Simulation summary

When Ni2InBi in Pmn21 (+1.5% biaxial strain in the (010) plane) is calculated with DFT-PBE, the electronic density of states near the Fermi level (within about 0.2 eV) is 0.652 states/eV per atom, the elastic strain energy is 1.703 meV/atom and the average in-plane stress (tensile positive) is 1.157 GPa.

When AlIn3N2Sb2 in Cmm2 is calculated with DFT-PBE, the electronic density of states near the Fermi level (within about 0.2 eV) is 0.280 states/eV per atom.

When PtRh in R-3m (-4.5% equibiaxial strain in (10-10)) is calculated with DFT-PBEsol, the electronic density of states near the Fermi level (within about 0.2 eV) is 1.454 states/eV per atom, the ⟨vF⟩ is 4.587 10⁵ m/s, the elastic strain energy is 90.25 meV/atom and the average in-plane stress (tensile positive) is -23.19 GPa.

We ran DFT-PBE on CoNi3Si4 in Pm and found that its electronic density of states near the Fermi level (within about 0.2 eV) is 0.277 states/eV per atom.

We ran DFT-PBEsol on AlB2-type B2Y (+0.75% [1-100] uniaxial strain) and found that its electronic density of states near the Fermi level (within about 0.2 eV) is 0.321 states/eV per atom, its ⟨vF⟩ is 6.122 10⁵ m/s, its elastic strain energy is 0.636 meV/atom and its applied uniaxial stress (σ > 0 for tension) is 2.694 GPa.

We ran DFT (LDA) on BaO6Ru2Sr in I-42m and found that its electronic density of states near the Fermi level (within about 0.2 eV) is 0.644 states/eV per atom, its spin polarization near EF is -8.12 % and its maximum site-projected spin moment is 1.010 μB.

When Mo3Si2Zr3 in R32 (+2% equibiaxial strain in (0001)) is calculated with DFT-PBE, the electronic density of states near the Fermi level (within about 0.2 eV) is 1.011 states/eV per atom.

We ran PBE+rVV10L on CRu3Zr in Pm-3m (6 GPa) and found that its electronic density of states near the Fermi level (within about 0.2 eV) is 0.294 states/eV per atom.

We ran DFT-PBE on IrPd2Si4Ti in Pm (-1% equibiaxial strain in (001)) and found that its electronic density of states near the Fermi level (within about 0.2 eV) is 0.282 states/eV per atom.

When CN3Nb2V2 in Imm2 is calculated with LDA (VWN), the electronic density of states near the Fermi level (within about 0.2 eV) is 0.508 states/eV per atom.

We ran RPBE on BiGePd2 in Cm (2.5 GPa) and found that its electronic density of states near the Fermi level (within about 0.2 eV) is 0.341 states/eV per atom.

We ran DFT (LDA) on GaMnPt in P63/mmc (-0.8% equibiaxial strain in (0001)) and found that its electronic density of states near the Fermi level (within about 0.2 eV) is 0.531 states/eV per atom, its spin polarization near EF is -33.96 %, its maximum site-projected spin moment is 2.952 μB, its elastic strain energy is 2.457 meV/atom and its average in-plane stress (tensile positive) is -3.428 GPa.

When HfN4TiZr2 in Pmm2 is calculated with DFT-PBE, the electronic density of states near the Fermi level (within about 0.2 eV) is 0.286 states/eV per atom.

When Zr3Nb2C5 in I4/mmm (at 10 GPa) is calculated with DFT-PBE, the electronic density of states near the Fermi level (within about 0.2 eV) is 0.292 states/eV per atom.

We ran DFT (r2SCAN) on In4Mo in Immm and found that its electronic density of states near the Fermi level (within about 0.2 eV) is 0.296 states/eV per atom, its spin polarization near EF is -23.25 % and its maximum site-projected spin moment is 1.626 μB.

When CN4Nb4Ti in C2/m (uniaxially strained by +3% along [100], zero transverse strain) is calculated with DFT-PBEsol, the electronic density of states near the Fermi level (within about 0.2 eV) is 0.433 states/eV per atom, the elastic strain energy is 13.25 meV/atom and the applied uniaxial stress (σ > 0 for tension) is 13.51 GPa.